Simulation summary

Formula; Case; Method; Remark; Activation energy (Ea) relative to the adsorbed reactant state [eV]
reaction Ru(C6H6)(chd)* → Ru(chd)* + C6H6* on Ru(0001) precovered with 7.5 O per nm²; 1.59 nm² cell, chd: 1,3-cyclohexadiene; RPBE//rev-vdW-DF2; "DFT didn't follow the whole path; the saddle is mainly another motion than the bond's breaking; the reactant is unbound in this method, so this means little"; 1.23
SiIN(C(CH3)(NCH3))(CH3)* → Me-amd* + SiI* on Ni-terminated δ-Ni2Si(100) (b < a < c); Me-amd: N,N'-dimethylacetamidinate; optB88-vdW//rev-vdW-DF2; "the same calculation in rev-vdW-DF2 missed its lab check; an adsorbate has partly split"; 0.71